formula  symmetry  case  theory  remark  result
the reaction N2O* → N2* + O* on Rh(111) precovered with 6.0 Cl per nm²  -  1.01 nm² cell  rev-vdW-DF2  not checked against measurements  reaction energy at infinite separation of the adsorbed species -2.02 eV
reaction Ru(EtCp)(dmpd)* → Ru(dmpd)* + (EtCp)* on Ru(10-15) precovered with 11.8 H per nm²  -  1.69 nm² cell, dmpd: 2,4-dimethylpentadienyl  r²SCAN+rVV10//rev-vdW-DF2  the same calculation in rev-vdW-DF2 missed its lab check on clean surfaces' barriers; the barrier may be far too high, as the path may not begin at the reactant's lowest pose; DFT didn't follow the whole path; the clean surface's value is doubtful  TS energy shift, covered minus clean surface, gas-referenced 3.16 eV
α-quartz silicon dioxide  P3₂21  Zr-Hf pair (Zr_Si–Hf_Si), charge -1, spin 1/2, about C1 symmetry, nucleus: O with 1 Si at 1.58 Å and 1 Hf at 1.95 Å, 3.7 Å from the atom with the most spin  HSE  a lower, rearranged state exists  integrated p spin density inside the atomic PAW sphere 0.011 electrons
Gd-doped polar orthorhombic HfO₂ (Pca2₁) with Gd on 12.5% of cation sites and charge-compensating vacancies on 3.12% of O sites  -  (111) film at 0% biaxial strain, one quasi-random Hf28Gd4O62 cell, uniform polarization reversal through the tetragonal structure  r²SCAN+rVV10  this method missed its lab check; the tetragonal structure is distorted; real films switch at far lower fields  E_c,int from the path's maximum slope, forward direction 15.4 MV/cm; theoretical intrinsic coercivity from the steepest slope of the polarization-reversal path, backward 8.0 MV/cm
gaseous CF2I2  -  name: difluorodiiodomethane  G0W0@ωB97X-D3(BJ)//ωB97X-D3(BJ)  -  E_B of occupied level 1 (numbered from the HOMO, degenerate levels grouped) 9.9 eV; E_B of occupied level 2 (numbered from the HOMO, degenerate levels grouped) 10.3 eV; E_B of occupied level 3 (numbered from the HOMO, degenerate levels grouped) 10.8 eV; E_B of occupied level 4 (numbered from the HOMO, degenerate levels grouped) 11.0 eV; E_B of occupied level 5 (numbered from the HOMO, degenerate levels grouped) 11.9 eV; E_B of occupied level 6 (numbered from the HOMO, degenerate levels grouped) 14.7 eV
MgO  Fm-3m  B on Mg's site next to Ga on Mg's site, charge +2, Cs symmetry, local vibrational mode: the 4th highest of 4  r²SCAN  -  fractional contribution of the defect's boron atom to the kinetic energy of the mode 0.57; fractional contribution to the mode's kinetic energy from the largest contributor of 3 oxygen atoms 1.41 Å from the defect's boron 0.08; proportion of the vibrational mode's kinetic energy carried by an O neighbour 1.41 Å away from the B of the defect (2nd greatest share of 3 such neighbours) 0.08; proportion of the vibrational mode's kinetic energy carried by an O neighbour 1.41 Å away from the B of the defect (3rd greatest share of 3 such neighbours) 0.08; angle between ⟨111⟩ and the displacement of the defect B atom 0 °
hydroxylated wurtzite ZnO(101̄0) bearing terminal OH, bridging OH and H₂O at 3.0, 3.0 and 3.0 per nm² respectively  -  surface Zn atom (bonded to 4 O, and to 2 O of the adsorbate; 1.2 Å below the adsorbate-free surface's top heavy atom) beside reacted acetylacetone (enol) (split into C5H7O2 (on Zn) and H (on O)), coverage 0.75 per nm²  HSE06 ΔSCF on r²SCAN+rVV10 geometries  other products may be lower  ΔE_B(Zn 2p3/2) relative to the substrate line 0.10 eV
Ni(acac)2 adsorbed on Al/Ni-terminated NiAl(110) precovered with 1.8 CH3CH(CH2)CH3 per nm²  -  1.64 nm² cell, acac: acetylacetonate  rev-vdW-DF2  -  shortest Ni-Ni bond length at the adsorbate/surface interface 2.56 Å; minimum bond length from adsorbed-species nickel to surface aluminum 2.66 Å; minimum bond length from adsorbed-species oxygen to surface aluminum 1.90 Å; longest intra-adsorbate C-C bond length 1.51 Å; max. Ni-O bond length (adsorbate) 2.07 Å; max. C-O bond length (adsorbate) 1.32 Å
diamond cubic Si  Fd-3m  Al on Si's site next to Se on Si's site, net spin 0 μB at charge +1 and 1 μB at charge 0  HISS  -  total mass-weighted distortion ΔQ (+1/0) 0.87 amu^½ Å; maximum ionic displacement between the +1 and 0 charge states 0.07 Å
m-zirconium oxide  -  Nb-La pair (Nb_Zr–La_Zr), in its lowest form at each charge  DD-r²SCAN  not checked against measurements  V_rel (q = 0) 9.3 Å³; dE_f/dε for biaxial strain in the (001) plane, tension positive, q = 0 -158 meV/%; slope of defect formation energy vs. axial tensile strain, uniaxial stress in the [100] direction, q = 0 -47 meV/%
intergranular diffusion of C along the Σ5 (210)[001] symmetrical tilt boundary in fcc Cu  -  -  RPBE  the same calculation in r2SCAN missed its lab check  C_i migration barrier, [001] direction 0.46 eV; C_i migration barrier, [12̄0] direction 0.71 eV
4H-SiC  P63mc  C on Si's site next to Mg on Si's site, 4H polytype, charge -1, spin 1/2, on the quasi-cubic site of Si and the quasi-cubic site of Si, about C1 symmetry, nucleus: Si with 4 C at 1.87 to 1.92 Å, 4.29 Å from the atom with the most spin  r²SCAN on HSE06 geometries  -  net unpaired spin inside the atomic Voronoi polyhedron 0.013 electrons